First-principles data

compound, space group, system, method, remark, result
MgCu2Zn4(100) surface, I4/mmm, 9.5 Å thick film, DFT-LDA, doubtful: it includes the strain energy of another functional's geometry, surface formation energy 1.8 J m⁻²
anti-ThCr2Si2-type La2BiO2, -, "fluorine replacing oxygen, 1 out of 10", HSE, -, DOS near EF (about ±0.4 eV) 0.112 states/eV per atom